Compound  Space group  System  Method  Remark  d<sub>min</sub>(Au–F), q = +3 [Å]  d<sub>min</sub>(Au–F), q = +2 [Å]  d<sub>min</sub>(Au–F), q = +1 [Å]
rutile MgF<sub>2</sub>  P4<sub>2</sub>/mnm, tetragonal  interstitial gold (Au<sub>i</sub>)  DD-RSH-CAM  the guest may have taken a host atom's site  1.86  1.98  2.16